BaAlSi [P6̄m2, no. 187], (0001)-oriented surface by r2SCAN+rVV10 → E_surf 0.97 J/m²
ScZr₃ [I4/mmm, no. 139], (101)-oriented surface by DFT (PBE) → E_surf 1.51 J/m²
LiPtGa₂ [Fm3̄m, no. 225], (331)-oriented surface by DFT (PBE) → E_surf 0.81 J/m²
La₂Os [Pnnm, no. 58], (011)-oriented surface by DFT (PBE) (remark: perhaps lowered by a distortion) → E_surf 0.78 J/m²
RbAu₅Sn₄ [P3̄m1, no. 164], (0001)-oriented surface by DFT (PBE) → E_surf 0.30 J/m²
BaIrP [P2₁3, no. 198], (110)-oriented surface by r2SCAN+rVV10 → E_surf 1.13 J/m²
LaTiNb8 [P4/nmm], (001) surface by DFT (PBE) → E_surf 0.66 J/m²
La₂Th₄Tc₉Os₃ [R3̄m, no. 166], (0001)-oriented surface by DFT (PBE) → E_surf 1.29 J/m²
Li2PtGa [F-43m], (110) surface by r2SCAN+rVV10 → E_surf 1.18 J/m²
marcasite-type osmium diantimonide, (001)-oriented surface by r2SCAN+rVV10 → E_surf 1.74 J/m²
NbS2 [P63/mmc], (0001) surface by DFT (PBE) → E_surf 0.01 J/m²
CsCl-type RhZn, (211)-oriented surface by DFT (r2SCAN) → E_surf 2.12 J/m²